First-principles data

1. AuRbCs₄O₂Se in P4/mmm, No. 123: DFT-PBEsol (remark: doubtful) hole mass (harmonic mean over directions) 1.614 m_e
2. ordered Zr₀.₇₅Ti₀.₂₅O₂ in I4̄2m, No. 121: optB88-vdW hole mass (harmonic mean over directions) 1.651 m_e
3. NaBrF in I4/mmm, No. 139, on the lattice of NaClF: DFT-PBEsol hole mass (harmonic mean over directions) 0.968 m_e
4. ordered Sn₀.₁₂₅Si₀.₈₇₅C in R3m, No. 160: DFT-r2SCAN hole mass (harmonic mean over directions) 0.605 m_e
5. AgP₃O₈ in C2/m, No. 12: TPSS hole mass (harmonic mean over directions) 5.470 m_e
6. Al₃GaBN₅ in R3m, No. 160, on the lattice of InAl3BN5: mBJ hole mass (harmonic mean over directions) 0.749 m_e
7. Pb₄H₆Cl₁₀Si₄ in P1̄, No. 2, at 1.5 GPa: GLLB-SC (remark: doubtful) hole mass (harmonic mean over directions) 6.114 m_e
8. C₁₀H₁₂O₈ in P1̄, No. 2, at 6 GPa: DFT (LDA) (remark: doubtful) hole mass (harmonic mean over directions) 3.211 m_e
9. ordered Cs₀.₅Rb₀.₅Ag₃Te₂ in C2/m, No. 12, +1.6% uniaxial strain along [001]: DFT-PBEsol (remark: doubtful: the result may have an error that comes from the set-up or the analysis) hole mass (harmonic mean over directions) 0.468 m_e
10. Ca2Hf2ZrO8 in C2/m: DFT-r2SCAN (remark: doubtful) hole mass (harmonic mean over directions) 2.200 m_e
11. C₈H₈OS₂ in P1̄, No. 2, +0.5% biaxial strain in the (001) plane: r2SCAN+D3(BJ) hole mass (harmonic mean over directions) 4.308 m_e, energy relative to the unstrained cell -0.020 meV/atom, mean in-plane stress, positive in tension 0.111 GPa
12. LuCaNaH₆ in P6̄, No. 174, +1.6% biaxial strain in the (11-20) plane, other dimensions held: r2SCAN+rVV10 (remark: doubtful) hole mass (harmonic mean over directions) 1.343 m_e